Calculated properties

PBEsol on r²SCAN geometries run on C1 Si1 (F-43m, no. 216), (111) ISF, normal strain of −3% across the plane (negative = compressive), σ_⊥ held at the resulting value and its work included finished: change in electron potential energy across the fault in the direction of the cation face = 0.330 eV